First-principles data

Compound; System; Functional; Shortest d(La–Cl) [Å]; La–N distance [Å]
gaseous LaCl2(NHtBu)⁺; doublet, rearranged, cation of: (tert-butylamido)dichlorolanthanum; ωB97X-D3(BJ); 2.542; 2.576